Computed values

crystal  space group  functional  remark  absorption threshold for vertical transitions at α = 1 μm⁻¹ [eV]  calculated absorption onset energy minus bandgap [eV]  absorption threshold for vertical transitions at α = 10 μm⁻¹ [eV]  α_direct at λ = 589 nm [per μm]  ideal solar conversion efficiency of a 0.5 micron thick PV cell without phonon-assisted absorption [%]
monoclinic C6H3KN2O4  Cc  r2SCAN+rVV10 shifted to the HSE06 gap  -  4.05  0.18  5.16  0.00  0.0
monoclinic Y2K2TeS6  C2/m  r2SCAN+rVV10 shifted to the HSE06 gap  -  3.10  0.05  3.15  0.00  3.4
HfCl2F2  P2/c  r2SCAN+rVV10 shifted to the HSE06 gap  -  5.99  0.00  6.16  0.00  0.0
BaNpCl6  R-3  r2SCAN+rVV10 shifted to the HSE06 gap  -  3.71  0.11  4.82  0.00  0.3
tetragonal YPd2F11 (yttrium palladium fluoride)  I4/mcm  r2SCAN shifted to the HSE06 gap  -  3.62  0.25  3.73  0.00  0.8
triclinic C17H14ClFN2O  P-1  r2SCAN+rVV10 shifted to the HSE06 gap  -  3.71  0.03  3.71  0.00  0.5
K3Mo2Cl9  P63/m  r2SCAN+U+rVV10 shifted to the HSE06 gap  -  3.89  0.29  4.31  0.00  0.2
monoclinic Na2AmCO7P  P2_1/m  r2SCAN shifted to the HSE06 gap  -  3.24  0.12  3.50  0.00  1.8
trigonal KSrYCl6 (potassium strontium yttrium chloride)  P-31c  r2SCAN+rVV10 shifted to the HSE06 gap  -  6.78  0.11  6.86  0.00  0.0
monoclinic Sn2ICl3  C2/m  r2SCAN+rVV10 shifted to the HSE06 gap  -  3.23  0.12  3.91  0.00  2.4
rhombohedral Cs4La3YS8 (cesium lanthanum yttrium sulfide)  R-3m  r2SCAN+rVV10 shifted to the HSE06 gap  -  3.42  0.19  3.70  0.00  1.6
orthorhombic Na2ScCrF8 (sodium scandium chromium fluoride)  Cmmm  r2SCAN+U shifted to the HSE06 gap  -  7.06  1.67  8.61  0.00  0.0
orthorhombic FrLuMnSe3 (francium lutetium manganese selenide)  Cmcm  r2SCAN+rVV10 shifted to the HSE06 gap  -  3.25  0.19  3.33  0.00  2.6
CoMgSi2O6 orthopyroxene  -  r2SCAN+U shifted to the HSE06 gap  -  4.97  0.06  6.62  0.00  0.0
orthorhombic NaLiTe (sodium lithium telluride)  Pnma  r2SCAN+rVV10 shifted to the HSE06 gap  -  3.34  0.11  4.09  0.00  2.1
monoclinic K3Pm2TmSe6 (potassium promethium thulium selenide)  C2/m  r2SCAN+rVV10 shifted to the HSE06 gap  4f levels left out  3.38  0.71  3.50  0.00  1.5